Calculated properties

We ran DFT (r2SCAN) on F on O's site in amorphous In-Ga oxide (In:Ga = 1:5) (at an O site originally bonded to Ga at 1.80 Å, Ga at 1.85 Å, Ga at 1.95 Å, Fermi level at the conduction band minimum, against ½F2 and ½O2) (remark: a learned potential made the glass; not checked against measurements; one site in one model) and found that its ΔE_f (charge +1) is -0.21 eV and its ΔE_f (charge -1) is 0.40 eV.

When a two-quintuple-layer α-In2Se3 slab (tetrahedral sides away from the van der Waals gap) during interlayer slip from AbBcA-BaCcB to AbBcA-CbAaC (ε_biaxial = -1%, registry given bottom first, anions in caps) is calculated with DFT (LDA) (remark: not checked against measurements; a layer's own planes slip at some shifts, so it may keep its form only by symmetry), the shear DW energy (FK model) is 0.715 eV/nm, the tensile-type domain boundary energy (Frenkel-Kontorova) is 1.333 eV/nm and the tensile domain wall thickness in the FK model is 5.98 nm.

We ran PBEsol on rescaled r2SCAN geometries on a freestanding NW (wire axis ∥ [110], D = 0.94 nm) of cubic nickel monoaluminide (Pm-3m) (24 atoms/cell, cell formula Al12Ni12, 300 K, I ∥ wire axis) (remark: not checked against measurements) and found that its ballistic electrical conductance for a chemical potential shift of -0.2 eV is 7.40 G₀, its ballistic electrical conductance for a chemical potential shift of -0.1 eV is 7.30 G₀, its ballistic electrical conductance for a chemical potential shift of +0.1 eV is 9.54 G₀ and its ballistic electrical conductance for a chemical potential shift of +0.2 eV is 8.68 G₀.

We ran RPBE//rev-vdW-DF2 on the reaction CH3NCH* → CH3N* + CH* on Si/Ti-terminated C54-TiSi2(131) (axes a < b < c) (remark: the surface itself rearranges) and found that its activation energy from the adsorbed reactant is 1.28 eV.

We ran hybrid DFT (HSE06) on near-interface oxygen vacancy in a-SiO2/a-InGaZnO4 (d = 5.6 Å from interface 2 into a-SiO2, local coordination 2 × Si) (remark: one site in one model; shallow levels aren't counted) and found that its preferred charge state for a Fermi level at the valence band top of amorphous InGaZnO4 is 2 e and its most stable charge state when E_F lies at the CBM of a-InGaZnO4 is 0.00 e.

When H loss from adsorbed H2O to give OH* and H* on Mo(110) after preadsorption of 2.3 C5H5 per nm² (in-plane cell area 1.75 nm²) is calculated with rev-vdW-DF2 (remark: not checked against measurements), the reaction energy relative to isolated adsorbed species, without coadsorbate interactions is -1.37 eV.

We ran RPBE//rev-vdW-DF2 on the dissociation of adsorbed RhCl(CO)2 into adsorbed Rh(CO)2 and Cl on CO-precovered Rh(111) (7.9 CO per nm²) (in-plane cell area 1.01 nm²) (remark: the barrier may be too high, as the path starts above the reactants' lowest state; the layer rearranges into a higher form than its reference, and a lower one may exist) and found that its ΔE_a,app (covered − clean), with gas-phase reference states is 2.02 eV.

When Ti-alloyed polar Pca2₁ HfO2 with Ti on 9.38% of cation sites (fully relaxed, single Hf29Ti3O64 SQS) is calculated with r2SCAN+rVV10, the mass density ρ is 10.054 g cm⁻³ and the effective polar vibrational mode frequency is 293 cm^-1.

We ran HSE06 on r2SCAN geometries on an O atom (bonded to 4 In; 3.59 Å from the defect) at interstitial H (charge -1; as H on metal; nearest metals Zn at 1.7 Å, In at 1.8 Å, Zn at 2.7 Å, Zn at 2.8 Å and Zn at 2.8 Å) in amorphous In-Zn oxide (In:Zn = 1:1) (remark: such values missed their lab check; a learned potential made the glass; usually not the lowest form at this charge) and found that its ¹⁷O C_Q is 2.66 MHz.

When a Zn atom (bonded to 4 O and 1 H; to 4 O without the defect; 2.14 Å from the defect) at interstitial H (charge -1; as H on metal; nearest metals Ga at 1.7 Å, Zn at 1.8 Å, Zn at 2.1 Å, Zn at 3.3 Å and Ga at 3.7 Å) in underdense amorphous InGaZnO4 of density 5.53 g/cm³ is calculated with HSE06 on r2SCAN geometries (remark: such values missed their lab check; a learned potential made the glass; usually not the lowest form at this charge; includes a lasting rearrangement of the glass), the ⁶⁷Zn quadrupolar coupling constant C_Q is 15.7 MHz.

When the acid–base equilibrium [Ga(NH3)2(H2O)4]³⁺ ⇌ H⁺ + [Ga(NH3)2(OH)(H2O)3]²⁺ in aqueous medium is calculated with LC-ωPBE-D3(BJ)/SMD//B3LYP-D4 with no outer waters and a literature proton hydration energy (remark: the same calculation in ωB97M-V/SMD missed its lab check; the method's mean absolute error on like measurements is 4.1 log units), the pK_a at 25 °C is 0.0.

When CH2N(ads) on Pt(111) is calculated with rev-vdW-DF2, the shortest C–Pt bond length between adsorbate and surface is 2.16 Å, the shortest N–Pt bond length between adsorbate and surface is 2.00 Å, the carbon–hydrogen bond length in the adsorbate is 1.09 Å and the carbon–nitrogen bond length in the adsorbate is 1.37 Å.

We ran DFT (r2SCAN) on Si_Ga–O_i in beta-gallia (C2/m) (charge state +1, Ga site with 4 O neighbours at 1.84–1.87 Å and O site with 3 Ga neighbours at 1.84–1.94 Å) (remark: such values missed their lab check, which had only other elements) and found that its initial-state ΔE_B(Ga 2p), defective minus perfect crystal, for a single atom 3.0 Å from the defect centre (lower signed value of 2 site types there) is 0.47 eV, its average initial-state Ga 2p core-level shift (CLS, binding-energy scale) from pristine bulk for 2 atoms in the shell 3.0 Å from the defect center, higher in value of the shell's 2 environments is 0.60 eV, its Ga 2p ΔBE (initial state, defective minus perfect crystal, 2-atom average at 3.2 Å from the defect center) is 0.32 eV, its Ga 2p ΔBE (initial state, defective minus perfect crystal, 2-atom average at 3.7 Å from the defect center) is 0.27 eV and its initial-state Ga 2p core-level binding energy shift relative to the pristine crystal for an atom 3.9 Å from the defect center is 0.51 eV.

When HexSH adsorbed on amorphous SiO2 with 4.1 OH per nm² (molecularly adsorbed at 0.69 per nm²) is calculated with HSE06-D3//r2SCAN+rVV10 (remark: the same calculation in r2SCAN+rVV10 missed its lab check; one small patch, and a learned potential made the glass; the surface is metastable, as it has a lower form), the E_ads (negative for stable adsorption) is -1.17 eV.

When v_Ni in cubic trinickel silicide (Pm-3m) is calculated with PBEsol + transition-state theory with r2SCAN vibrations (remark: the same calculation in r2SCAN missed its lab check on diffusion in compounds), the log10 of the defect diffusion coefficient in cm²/s at 300 °C is -11.4.

When the gas-phase dissociation YCl2I⁻ → YClI⁻ + Cl is calculated with ωB97M-V//ωB97X-D3(BJ) (remark: not checked against measurements), the dissociation energy D_0 is 5.23 eV.

When the gas-phase conversion of WCl6 to W(NH2NH)Cl5 via protonolysis by N2H4 with release of HCl is calculated with r2SCAN-D4//ωB97X-D3(BJ) (remark: the same calculation in ωB97M-V missed its lab check on transition metals' reaction enthalpies), the reaction enthalpy ΔH_r (298 K) is -43.1 kJ/mol.

We ran r2SCAN+rVV10 on the band of the bend of NH bonded to three Ti (mixed with the skeletal bend at NH bonded to three Ti; the 3rd highest in wavenumber of 3 such; 17 modes per cell) on TiN(111), with a full layer of NH in the places of the next N (0.9 nm² cell) (remark: such values missed their lab check in r2SCAN+rVV10; an idealized termination) and found that its harmonic vibrational frequency of the band's lowest mode is 470 cm^-1 and its highest harmonic frequency in the band is 525 cm^-1.

We ran r2SCAN+rVV10 on a Hf atom (in Br3Hf; bonded to 3 Br, and to 4 N of the surface) of the adsorbed product of the step N-H* + HfBr4 → N-HfBr3* + HBr on β-Si3N4(0001) with 6.0 NH2 and 6.0 NH per nm² (coverage 0.67 per nm²) (remark: the product may have lower forms) and found that its min. Hf-Br bond distance is 2.63 Å, its max. Hf-Br bond distance is 2.75 Å, its shortest Hf–N bond length to the surface is 2.09 Å, its length of the longest bond from hafnium to surface nitrogen is 2.54 Å and its vertical distance above the highest heavy atom of the adsorbate-free surface is 0.6 Å.

We ran DFT (r2SCAN) on an In atom (neighbours O at 2.02, 2.07, 2.10 and 2.10 Å; nearest metal Ga at 3.13 Å; 2.7 Å from the defect) at an O vacancy (charge +2; the missing O was bonded to 3 In; nearest metals In at 2.6 Å, In at 2.6 Å, In at 2.7 Å, In at 3.1 Å and In at 3.5 Å) in amorphous indium gallium zinc oxide with an atomic ratio of In:Ga:Zn = 3:1:1 (remark: such values missed their lab check, which had only other elements; a learned potential made the glass) and found that its ¹¹⁵In quadrupole coupling C_Q (eQV_zz/h) is 645 MHz and its quadrupolar asymmetry parameter η_Q is 0.32.

When the reaction HfCp(NMe2)3 → C11H22HfN3* + H* (by C-H scission; HfCp(NMe2)3 = (cyclopentadienyl)tris(dimethylamido)hafnium) at a full inhibitor layer of hexanethiol (bound by HexSH → C6H13S* + ½ H2; 6.1 per nm²) on clean copper (111) surface (1.48 nm² supercell, gas pressure 10 Pa) is calculated with transition-state theory on r2SCAN+rVV10 (remark: not checked against measurements; a surface atom is drawn up, over an unknown barrier; from a constrained structure, not a true saddle; its electronic state is in doubt; the final products' energy is unknown; with estimated vibrations), the log10(r_net / s⁻¹) per site at 150 °C, competing reactions neglected is -56.9, the log10(r_net / s⁻¹) per site at 250 °C, competing reactions neglected is -46.5 and the log10(r_net / s⁻¹) per site at 350 °C, competing reactions neglected is -39.4.

When the gas-phase reaction RuF6 + NH3 → RuF5(NH2) + HF is calculated with r2SCAN-D4//PBE0-D3(BJ) (remark: not checked against measurements; the functionals disagree widely; the reactants first form a complex; the barrier from the reactants' complex may be much higher), the ΔH‡ (298 K), one step, relative to separated reactants is 24.4 kJ/mol.

When the gas-phase reaction HfCpCl3 + SiH(OSiH3)3 → HfHCpCl2 + SiCl(OSiH3)3 (second reactant: a molecular model of a hydride; surface modeled: silica) is calculated with transition-state theory with Eckart tunneling on ωB97M-V//ωB97X-D3(BJ) (remark: not checked against measurements; another of the model's groups binds in the highest saddle, which may lie too low), the log10 k_HPL at 100 °C (k in cm³/molecule/s) is -27.5, the log10 k_HPL at 200 °C (k in cm³/molecule/s) is -25.4, the log10 k_HPL at 300 °C (k in cm³/molecule/s) is -24.0 and the log10 k_HPL at 400 °C (k in cm³/molecule/s) is -23.0.

We ran hybrid DFT (HSE06) on F_C–v_C in 4H-carborundum (4H polytype, charge 0, spin 1/2, on the quasi-cubic site of C and the quasi-cubic site of C, about C1 symmetry, nucleus: Si with 4 C at 1.88 to 1.92 Å, 3.11 Å from the atom with the most spin) (remark: the isotropic part lacks core polarization) and found that its Si-29 contact hyperfine constant is -59.3 MHz and its A_dip(²⁹Si) (A∥ = A_iso + 2A_dip) is -1.58 MHz.

When the reaction NH2* + O* → NH* + OH* on the W(110) surface is calculated with r2SCAN+rVV10//rev-vdW-DF2 (remark: not checked against measurements), the reaction energy relative to isolated adsorbed species, without coadsorbate interactions is 0.24 eV.

When gaseous MgBr(NH2)⁻ (doublet, anion of: amidobromomagnesium) is calculated with ωB97X-D3(BJ), the zero-point vibrational energy is 0.664 eV, the lowest harmonic frequency is 108 cm^-1 and the highest vibrational frequency in the harmonic approximation is 3638 cm^-1.

We ran ωB97M-V//ωB97X-D3(BJ) on the gas-phase dissociation TiCpH2⁻ → TiCpH + H⁻ (remark: not checked against measurements) and found that its dissociation energy D_0 is 2.64 eV.

We ran r2SCAN-D4//ωB97X-D3(BJ) on the gas-phase dissociative electron attachment e⁻ + TaCl4(dmae) → TaCl4⁻ + dmae (dmae: 2-dimethylaminoethoxo) (remark: not checked against measurements; the double hybrid and the other functionals disagree; a ground state's spin is unsure) and found that its thermochemical reaction threshold ΔE(0 K) is 2.94 eV.

When the gas-phase DEA reaction SFCl + e⁻ → SF + Cl⁻ is calculated with ωB97M-V//ωB97X-D3(BJ) (remark: not checked against measurements), the thermochemical reaction threshold ΔE(0 K) is -0.73 eV.

We ran B2GP-PLYP-D3(BJ)//ωB97X-D3(BJ) on the gas-phase dissociative electron attachment e⁻ + Ta(NtBu)Br → Ta(NtBu) + Br⁻ (remark: not checked against measurements; a ground state's spin is unsure) and found that its thermochemical reaction threshold ΔE(0 K) is 0.68 eV.

When the gas-phase DEA reaction NbCl5(AsH3) + e⁻ → NbCl4(AsH3) + Cl⁻ is calculated with B2GP-PLYP-D3(BJ)//ωB97X-D3(BJ) (remark: not checked against measurements), the thermochemical reaction threshold ΔE(0 K) is -0.44 eV.

When As on Ga's site near the interface of Al2O3 on As-terminated In0.5Ga0.5As(001) (2.2 Å into the In0.5Ga0.5As from interface 2, the lower As-terminated (001) face of In0.5Ga0.5As against Al2O3, at a site bonded to 4 As) is calculated with DFT (r2SCAN) (remark: one site in one model; includes a wider rearrangement of the stack; the same calculation in HSE06 missed its lab check), the effective correlation energy U_eff at charge state +1 is 0.12 eV.